formula, symmetry, method, d_NN(P–O) [Å], d_NN(Cr–O) [Å], d_NN(Li–O) [Å]
triclinic Li4CrO9P2, P-1, r2SCAN+U, 1.51, 1.77, 1.80